First-principles data

When the gas-phase reaction TiH(OMe)3 → TiH(OMe)2 + OMe is calculated with a collision-limit estimate on r2SCAN-D4//PBE0-D3(BJ) (remark: not checked against measurements), the log10 of an upper bound on the high-pressure rate constant in s⁻¹ at 200 °C is -27.7, the log10 of an upper bound on the high-pressure rate constant in s⁻¹ at 300 °C is -19.5 and the log10 of an upper bound on the high-pressure rate constant in s⁻¹ at 400 °C is -13.7. When NH3 adsorbed on hydroxylated bixbyite In2O3(111), with 3.4 bridging OH per nm² (coverage 0.56 per nm², intact) is calculated with RPBE-D3//r2SCAN+rVV10 (remark: not checked against measurements), the adsorption energy, negative when adsorption is favourable is -0.89 eV. When Al(CH₃O)Cl(ads) → AlCl(ads) + CH₃O(ads) on Al₃Ta(110) with Al termination is calculated with rev-vdW-DF2 (remark: this method puts whole depositions too far uphill), the reaction energy at infinite separation of the adsorbed species is 0.73 eV. When ScCp2Cl* + AlI₃* → ScCp2* + AlClI₃* on the Al/Sc-terminated Al₃Sc(111) surface is calculated with rev-vdW-DF2 (remark: further bonds break past the saddle), the length of the breaking Sc-Cl bond in the transition state is 4.57 angstrom, the length of the forming Cl-Al bond in the transition state is 3.18 angstrom, the TS imaginary mode frequency with a frozen slab (absolute value) is 68 cm-1, the net atomic Bader charges summed over the adsorbate in the transition state is -1.30 e and the ΔE_ZPE‡ for the forward reaction is -0.04 eV.